Task: estimate the r²SCAN+rVV10 result for a coherent epitaxial Rh film on Au(110) (remark: this method missed its lab check on wetting; two layers have merged into one denser, buckled layer).
Answer: energy cost per atom of growing monolayer 3 from strain-free bulk metal 0.26 eV

Q: What does r2SCAN meta-GGA give for Cl substituting for Ru at the coincidence interface of RuAl(110) with Ti(0001) (most stable site, one solute atom per 1.26 nm², matched at 10:18 surface cells, rotated by 5.3°, Ti strained by -2.2% and -4.2%) (remark: an idealized interface, with no sites tried inside the Ti; a lower structure may exist; a lower, rearranged form isn't counted)?
A: The d_min(Cl-Ti) at the Cl solute is 2.35 Å, the d_min(Cl-Ru) at the Cl solute is 2.46 Å, the d_min(Cl-Al) at the Cl solute is 2.61 Å, the Hirshfeld magnetic moment on the Cl solute atom is 0.00 μB and the Voronoi volume VV of solute Cl is 15.2 Å³.